First-principles data

According to DD-PBE0 + transition-state theory with r2SCAN prefactors, hydrogen interstitial (H_i) in amorphous In-Ga oxide with In:Ga = 1:5 (simulation cell of 180 atoms, sample ID 4) (remark: a learned potential made the glass; the activation energy is too high, to judge by measurements) has a log10 of the defect's diffusivity in cm²/s (at 100 °C, Fermi level at the conduction band minimum, with trapping at charge -1) of -27.3, a log10 of the defect's diffusivity in cm²/s (at 200 °C, Fermi level at the conduction band minimum, with trapping at charge -1) of -21.7, a log10 of the defect's diffusivity in cm²/s (at 300 °C, Fermi level at the conduction band minimum, with trapping at charge -1) of -18.1 and a log10 of the defect's diffusivity in cm²/s (at 400 °C, Fermi level at the conduction band minimum, with trapping at charge -1) of -15.6. At the r2SCAN-D4//ωB97X-D3(BJ) level, ion-pair production in the gas phase (e + V(NH₂)₃ → V(NH₂)₂⁺ + NH₂⁻ + e) (remark: not checked against measurements) shows a thermochemical threshold energy at 0 K of 9.61 eV. According to PBE0-D3(BJ), the gas-phase reaction IrCp(CO)(NMe3) → IrCp(CO) + NMe3 has a Ir-N distance to the leaving ligand in the reactant of 2.157 Å, a total Wiberg-Mayer bond order to the leaving ligand of 0.39, a relaxed force constant of the bond that breaks of 163 N/m, a Bader charge on the leaving ligand in the reactant of 0.18 e and an electronic dissociation energy to unrelaxed fragments of 193 kJ/mol. At the r2SCAN-D4/SMD//B3LYP-D4 level, the aqueous cleavage of the Si-H bond of Si(SiH3)(PH2)(OH)-H (a cluster model of silicon with phosphorus) by HF (plus 3 explicit H2O, etchant conc. 1 M, proceeding associatively) (remark: this method missed its lab check) shows a Gibbs energy of the reactant complex relative to the separated reactants (25 °C) of 19.2 kJ/mol, a Gibbs energy of the intermediate relative to the separated reactants (adduct, 25 °C) of 46.2 kJ/mol, a Gibbs energy of the second transition state relative to the separated reactants (Si-H breaks and H transfer, 25 °C) of 45.9 kJ/mol and a Gibbs energy of the product complex relative to the separated reactants (25 °C) of -79.4 kJ/mol. According to PBE0-D3(BJ)//ωB97X-D3(BJ), gaseous ZrCl3(NMe2) (name: trichloro(dimethylamido)zirconium) (remark: not checked against measurements) has a vertical ionization energy of 9.05 eV, a vertical electron affinity of 0.45 eV, an adiabatic electron affinity of 1.02 eV and an anion vertical detachment energy of 1.63 eV. At the LDA level, rock salt-type GaN:Ca,Zr (4.17% Ca, 4.17% Zr, relative to all cations) (fully relaxed, single Ga₄₄Ca₂Zr₂N₄₈ SQS) (remark: not checked against measurements) shows a lattice constant a of 4.232 Å. At the ωB97M-V//ωB97X-D3(BJ) level, the gas-phase dissociative electron attachment e⁻ + BMe2(StBu) → BMe(StBu)⁻ + CH3 (remark: not checked against measurements) shows a thermochemical threshold energy at 0 K of 3.71 eV. According to r2SCAN on r2SCAN+rVV10 geometries, an isolated slab with 6 metal-atom layers built from bulk ferroelectric Pca21 ZrO₂ in the (100) orientation (polar axis c, 1×2 cell, bare, doped with 2 N for O and 1 O vacancy per 51 Å² cell, dopants in the middle layers) (remark: not checked against measurements; the doped film is only metastable) has a solution energy (taking up NH3 and giving off H2O) of 3.277 eV per N and a magnitude of the change on doping in the vacuum-level step of 0.15 eV. According to scalar-relativistic r2SCAN, the Ar–Au pair (neutral atoms, isolated) (classical trajectories on the repulsive branch of the lowest potential curve found, Ar impinging on stationary Au, laboratory impact energy) (remark: not checked against measurements) has a nuclear stopping cross section (at 120 eV) of 147 eV Å², a nuclear stopping cross section (at 361 eV) of 274 eV Å², a nuclear stopping cross section (at 1203 eV) of 504 eV Å² and a nuclear stopping cross section (at 3608 eV) of 781 eV Å². According to CCSD(T)//ωB97X-D3(BJ), the reaction CoH(CO)₃(g) + e⁻ → Co(CO)₃⁺(g) + H⁻(g) + e⁻ (remark: not checked against measurements; a large triples correction) has a thermochemical threshold energy at 0 K of 9.24 eV. At the optB88-vdW on rev-vdW-DF2 geometries level, an ordered monolayer of the amine C6H7N (R-NH2 → RNH2*, R = phenyl) on bare Cu(111) (remark: not checked against measurements; a small difference, which magnifies errors; at one density or more, not every molecule is bonded to the surface) shows a reaction energy per added molecule (on going from 3.64 to 4.55 per nm², negative if favourable) of -1.0 eV and a reaction energy per added molecule (on going from 4.55 to 5.21 per nm², negative if favourable) of 0.4 eV. At the DD-RSH-CAM level, La incorporated on the Al sublattice in cubic AlSb [F-43m, cubic] shows an only stable charge of 0.00 e.